We ran r2SCAN with HSE06 band edges on interstitial As in wurtzite GaN in P63mc (remark: a lower state may be missing; the host's gap may be too narrow) and found that its transition level above valence band (+1/0) is 1.85 eV, its transition level below conduction band (+1/0) is 1.36 eV, its transition level above valence band (0/-1) is 2.79 eV and its transition level below conduction band (0/-1) is 0.42 eV. We ran r2SCAN-D4//ωB97X-D3(BJ) on the product complex of the gas-phase reaction Hf(CH3O)3Cp + Si(OH)2(OSiH3)2 → Hf(OSi(OH)(OSiH3)2)(CH3O)2Cp + CH3OH (singlet; second reactant: a molecular model of a geminal silanol; surface modeled: silica) (remark: not checked against measurements) and found that its enthalpy at 298 K relative to the separated reactants is -79.3 kJ/mol. We ran ωB97M-V/SMD//B3LYP-D4 with 12 explicit outer waters plus a DLPNO-CCSD(T) correction found without them on the aqueous equilibrium [Al(H2O)6]³⁺ + NO2⁻ ⇌ [Al(NO2)(H2O)5]²⁺ + H2O (ligand, in any protonation state: nitrite) (remark: the same calculation in ωB97M-V/SMD missed its lab check; the method's mean absolute error on like measurements is 2.3 log units) and found that its log10 of the binding constant at 25 °C is 2.5. We ran hybrid DFT (HSE06) on a palladium substitutional on silicon (PdSi) in alpha-quartz SiO₂ (most favourable atomic arrangement for each defect charge) (remark: the spin is unsure; the supercell may bias an open shell's anisotropy; not checked against measurements) and found that its lowest principal value of the elastic dipole (positive if it expands the crystal) (charge 0) is -6.6 eV, its middle principal value of the elastic dipole (positive if it expands the crystal) (charge 0) is 3.8 eV and its highest principal value of the elastic dipole (positive if it expands the crystal) (charge 0) is 6.6 eV. We ran RPBE on the Σ17[001](530) symmetric tilt GB in BCC Mo (remark: the same calculation in r2SCAN missed its lab check) and found that its grain boundary energy is 1.840 J/m². When Pd₂Si(101̄1) surface in No. 189 (outer planes as cut: Si/Pd/Pd/Pd at depths of 0.0/0.2/0.7/1.0 Å) is calculated with r2SCAN+rVV10//rev-vdW-DF2 (remark: not checked against measurements), the work function is 4.72 eV. Measurements on Pd2Si (P-62m) find a work function of 5.1 eV (approximate mid-value of reported values). We ran ωB97X-D3(BJ) on gaseous SiH2(AsH3) (name: (arsine)dihydridosilicon) and found that its zero-point energy is 1.092 eV, its lowest harmonic wavenumber is 157 cm-1 and its highest harmonic wavenumber is 2343 cm-1. We ran rev-vdW-DF2 on the reaction Al(CH3CH(CH2)CH3)3* → Al(CH3CH(CH2)CH3)2* + CH3CH(CH2)CH3* on Al-terminated θ-CuAl2(001) precovered with 2.7 CH3CH(CH2)CH3 per nm² (1.83 nm² surface supercell) (remark: this method missed its lab check on clean surfaces' barriers; the layer rearranges into a higher form than its reference, and a lower one may exist; it may split as it lands; the search may have missed a lower arrangement of the layer; no saddle, as the path falls straight to the products) and found that its energy of the proposed path's top above the adsorbed reactant is 0.22 eV. When WSi2 in I4/mmm (C11b structure, under a constant hydrostatic pressure of 8 GPa, in tension along [100], other stresses relaxed, stress and strain counted from the hydrostatic state) is calculated with DFT (r2SCAN) (remark: past the first instability in r2SCAN), the true tensile stress (at 15% tensile strain) is 44.1 GPa, the true tensile stress (at 16.2% tensile strain) is 43.9 GPa and the true tensile stress (at 17.5% tensile strain) is 40.6 GPa. We ran r2SCAN+rVV10 on an unsupported 7-cation-layer (011) slab cleaved from ferroelectric o-HfO₂ (Pca21) (bare slab, polar direction along c) (remark: not checked against measurements; includes the effect of the field from its faces' net charge; it may have no barrier to the lower form; only metastable) and found that its excess stress per face along the cell's 5.22 Å edge (positive if tensile) is -1.37 N/m, its excess stress per face perpendicular to the cell's 5.22 Å edge (positive if tensile) is 3.01 N/m and its magnitude of the shear excess stress per face along the cell's 5.22 Å edge is 1.48 N/m. When monolayer PtSe₂ on monolayer SnS₂ in antiparallel AbC AcB stacking (anion positions in capital letters, lowest plane first, strained to remove the lattice mismatch) is calculated with optB86b-vdW (remark: not checked against measurements), the electrostatic potential step (vacuum above minus below) is 121.2 mV, the interlayer shear mode of rigid layers is 17.8 cm-1 and the interlayer breathing mode of rigid layers is 29.7 cm-1. When splitting of CH₃OH* into co-products CH₃* and OH* on the (110) face of tungsten is calculated with rev-vdW-DF2 (remark: a structure isn't fully relaxed), the C-O distance in the transition state (breaking bond) is 2.17 Å, the magnitude of the transition state's imaginary frequency (rigid slab) is 362 cm-1, the net Bader charge on the adsorbate in the transition state is -0.46 e and the zero-point correction to the forward barrier is -0.17 eV.